Calculations on Cu3K2P4O12F4 in #14 (at 300 kelvin) with DFT-r2SCAN yield a median free path (heat carriers) of 9.8 nm, a median speed (heat carriers) of 2.2 km/s and a median lifetime (heat carriers) of 3.8 ps.
With DFT-r2SCAN, we obtain for magnesium carbonate in #150 (at 600 kelvin) a median free path (heat carriers) of 7.8 nm, a median speed (heat carriers) of 4.2 km/s and a median lifetime (heat carriers) of 1.8 ps.
With DFT-r2SCAN, we obtain for cubic thulium(III) oxide (at 300 kelvin) a median free path (heat carriers) of 170 nm, a median speed (heat carriers) of 2.6 km/s and a median lifetime (heat carriers) of 52 ps.
Calculations on Ti2ZnLa2O8 in #115 (at 600 kelvin) with DFT-r2SCAN yield a median free path (heat carriers) of 14 nm, a median speed (heat carriers) of 3.1 km/s and a median lifetime (heat carriers) of 4.0 ps.